With DFT-LDA, we obtain for PbSiS4 (#115) an incompressibility of 37 GPa. Calculations on In2Ga3AlSb6 (#8) with SevenNet-l3i5 (machine-learned potential) yield a volume of 32 A^3/atom.